First-principles data

DFT (r2SCAN) predicts that Na₂ZrGe₂O₇ (P1̄) has an electric field gradient V_zz at Zr of -3.47 ×10²¹ V/m², a η of the EFG at Zr of 0.80, a Zr quadrupolar coupling constant C_Q (absolute value) of 14.8 MHz and a highest Zr NQR frequency of 4.04 MHz.